Q: What does r2SCAN+rVV10 give for K2SrPaS4 in P2/m?
A: The closest Pa–S contact distance is 2.71 angstrom, the closest Sr–S contact distance is 2.96 angstrom and the closest K–S contact distance is 3.12 angstrom.

Task: estimate the r2SCAN+rVV10 result for monoclinic rubidium calcium tin selenide (Rb2CaSn2Se4) in C2/m.
Answer: mean atomic volume 31.2 Å³ per atom